Simulation summary

[r²SCAN+U+rVV10] SrLaFeO₄ (I4mm): crystallographic density D_x = 6.10 g cm⁻³, energy relative to competing phases = -10 meV per atom
[DFT (PBE)] AgAuI₄ (P2/c): crystallographic density D_x = 5.16 g cm⁻³, energy relative to competing phases = 24 meV per atom, atomisation energy per atom = 1.92 eV atom⁻¹
[r²SCAN+U] KPdMoF₆ (P4/nmm): crystallographic density D_x = 3.95 g cm⁻³, energy relative to competing phases = 157 meV per atom
[r2SCAN meta-GGA] RbPbF₃ (rubidium lead trifluoride) (Pna2₁): crystallographic density D_x = 5.67 g cm⁻³, energy relative to competing phases = 13 meV per atom, atomisation energy per atom = 3.93 eV atom⁻¹